Computed values

Ta2CrRu [Fm-3m], Au substituting for Ru, 1 in 8
functional: DFT (r2SCAN)
electronic DOS in a window of about ±0.4 eV centered on the Fermi energy: 0.422 states/eV per atom

trigonal WMo2O8 [P-3m1]
functional: DFT (LDA)
electronic DOS in a window of about ±0.4 eV centered on the Fermi energy: 0.268 states/eV per atom

tetragonal ZrTa3C4 [I4/mmm], neutral carbon monovacancy (next to 5 Ta and 1 Zr), 40-atom cell
functional: r2SCAN+D3(BJ)+SOC
electronic DOS in a window of about ±0.4 eV centered on the Fermi energy: 0.290 states/eV per atom

monoclinic V2W2BC3 [Cm]
functional: DFT (r2SCAN)
electronic DOS in a window of about ±0.4 eV centered on the Fermi energy: 0.474 states/eV per atom